Compound & Space group & System & Method & Remark & Result & experimental value \\
\hline
Nb3ZnIn2 & P4/mmm & - & PBEsol & - & density 8.943 g/cm³; mean distance to the nearest neighbour 2.838 Å; lattice constant a 2.903 Å; lattice constant c 12.64 Å; mean distance from the Nb site to its 12 nearest neighbours 2.930 Å & - \\
Mg3GeS2Se2 & Cmmm & - & r2SCAN & - & density 3.876 g/cm³; mean distance to the nearest neighbour 2.675 Å; lattice constant a 7.649 Å; lattice constant b 10.76 Å; lattice constant c 3.828 Å; mean distance from the Mg site to its 6 nearest neighbours 2.688 Å & - \\
CsRbSb2O5 & P1 & - & PBEsol & - & density 4.902 g/cm³; mean distance to the nearest neighbour 2.159 Å; lattice constant a 5.560 Å; lattice constant b 6.257 Å; lattice constant c 6.488 Å; mean distance from the Sb site to its 5 nearest neighbours 2.131 Å & - \\
TlInSn2Bi2 & P1 & - & PBEsol & - & density 9.502 g/cm³; mean distance to the nearest neighbour 3.310 Å; lattice constant a 8.975 Å; lattice constant b 8.977 Å; lattice constant c 10.34 Å & - \\
Fe3Pb & P63/mmc & - & r2SCAN & - & density 10.15 g/cm³; mean distance to the nearest neighbour 2.550 Å; lattice constant a 5.707 Å; lattice constant c 4.349 Å; mean distance from the Pb site to its 12 nearest neighbours 2.870 Å & - \\
ZnCoS2 & P-4m2 & - & rVV10 & - & density 4.095 g/cm³; mean distance to the nearest neighbour 2.366 Å; lattice constant a 3.957 Å; lattice constant c 4.881 Å; mean distance from the S site to its 4 nearest neighbours 2.366 Å & - \\
Rb3NiO2 & P42/mnm & AFM stacking of FM (001) layers & r2SCAN & - & density 3.997 g/cm³; mean distance to the nearest neighbour 2.298 Å & - \\
C4H10Te & P1 & - & rVV10 & - & density 2.107 g/cm³; mean distance to the nearest neighbour 1.179 Å; lattice constant a 4.984 Å; lattice constant b 5.379 Å; lattice constant c 11.01 Å; mean distance from the Te site to its first shell of neighbours 1.695 Å & - \\
V2Ti3Hf2N7 & R3m & - & r2SCAN & - & density 8.432 g/cm³; mean distance to the nearest neighbour 2.134 Å; lattice constant a 3.039 Å; lattice constant c 51.72 Å; mean distance from the V site to its 6 nearest neighbours 2.107 Å & - \\
ScMnSi & P4/nmm & - & PBEsol & - & density 4.565 g/cm³; mean distance to the nearest neighbour 2.512 Å; lattice constant a 3.748 Å; lattice constant c 6.627 Å; mean distance from the Si site to its 9 nearest neighbours 2.610 Å & ScMnSi (Fe2P type, P-62m): density 4.44 g/cm³ (X-ray density, X-ray diffraction) \\
Ba2MnGa2O6 & R-3m & - & PBEsol & - & density 5.977 g/cm³; mean distance to the nearest neighbour 2.052 Å; lattice constant a 5.747 Å; lattice constant c 16.46 Å; mean distance from the Ga site to its 3 nearest neighbours 1.850 Å & - \\
Ti3Ni3GeSi2 & Imm2 & - & r2SCAN & - & density 5.751 g/cm³; mean distance to the nearest neighbour 2.384 Å; lattice constant a 3.937 Å; lattice constant b 11.81 Å; lattice constant c 5.569 Å; mean distance from the Ni site to its 8 nearest neighbours 2.411 Å & - \\
FeCu3Ni3 & I4mm & - & PBEsol & - & density 9.222 g/cm³; mean distance to the nearest neighbour 2.465 Å; lattice constant a 2.471 Å; lattice constant c 24.93 Å; mean distance from the Cu site to its 12 nearest neighbours 2.499 Å & - \\
V5RhAl2 & P-4m2 & - & r2SCAN & - & density 6.315 g/cm³; mean distance to the nearest neighbour 2.428 Å; lattice constant a 4.737 Å; lattice constant c 4.823 Å; mean distance from the Al site to its 12 nearest neighbours 2.664 Å & - \\
TiRu3 & Pm-3m & - & r2SCAN & - & density 10.41 g/cm³; mean distance to the nearest neighbour 2.705 Å; lattice constant a 3.825 Å; mean distance from the Ti site to its 12 nearest neighbours 2.705 Å & - \\
NbCo2Ag & P4/mmm & 67% unlike-species pairs, P4/mmm ordering & r2SCAN & - & density 9.890 g/cm³; mean distance to the nearest neighbour 2.609 Å & - \\
Mn4N & Pm-3m & +3% biaxial strain in the (110) plane & PBEsol & doubtful & density 7.415 g/cm³; mean distance to the nearest neighbour 2.007 Å; shortest distance from Mn to its first shell of neighbours 1.857 Å; longest distance from Mn to its first shell of neighbours 2.687 Å; strain normal to the (110) plane -1.719 % & unstrained Mn4N (Pm-3m): density 6.76 g/cm³ (X-ray) \\
ZnIn2PbAs4 & I-42m & - & PBEsol & - & density 6.092 g/cm³; mean distance to the nearest neighbour 2.535 Å; lattice constant a 6.006 Å; lattice constant c 12.12 Å; mean distance from the Pb site to its 4 nearest neighbours 2.722 Å & - \\
CdZn2HgS4 & I-4 & - & HSE06 & - & density 5.243 g/cm³; mean distance to the nearest neighbour 2.405 Å; lattice constant a 5.685 Å; lattice constant c 11.21 Å; mean distance from the S site to its 4 nearest neighbours 2.454 Å & - \\
Zr5Mo2 & I4/mmm & - & r2SCAN & - & density 7.370 g/cm³; mean distance to the nearest neighbour 2.971 Å; lattice constant a 3.221 Å; lattice constant c 28.15 Å; mean distance from the Zr site to its first shell of neighbours 3.210 Å & - \\
MgIn2O4 & Cmce & - & HSE06 & - & density 6.117 g/cm³; mean distance to the nearest neighbour 2.051 Å; lattice constant a 5.660 Å; lattice constant b 11.39 Å; lattice constant c 5.354 Å; mean distance from the In site to its 4 nearest neighbours 2.081 Å & - \\
ordered Sn0.5Si0.5C & R3m & - & r2SCAN+rVV10 & - & density 5.219 g/cm³; mean distance to the nearest neighbour 1.822 Å; lattice constant a 3.309 Å; lattice constant c 17.19 Å; mean distance from the Sn site to its 3 nearest neighbours 2.127 Å & - \\
ZrIrZn5 & P4/mmm & - & r2SCAN & - & density 8.696 g/cm³; mean distance to the nearest neighbour 2.619 Å; lattice constant a 4.405 Å; mean distance from the Ir site to its 8 nearest neighbours 2.548 Å & - \\
V2Ta5 & I4/mmm & - & r2SCAN & - & density 14.20 g/cm³; mean distance to the nearest neighbour 2.768 Å; lattice constant a 3.230 Å; lattice constant c 22.58 Å; mean distance from the V site to its 13 nearest neighbours 2.882 Å & - \\